Computed values

C7H7N3O2 (space group No. 7) was studied in r2SCAN+rVV10, where its electron effective mass m* equals 2.90 mₑ.

LaAsTe (space group No. 62) was studied in r2SCAN+rVV10, where its electron effective mass m* equals 0.24 mₑ.

Within r2SCAN+rVV10, RbZnInAs2 (space group No. 12) is found to have an electron effective mass m* of 0.23 mₑ.

Within DFT (r2SCAN), RuSi4P4 (space group No. 1) is found to have an electron effective mass m* of 0.44 mₑ.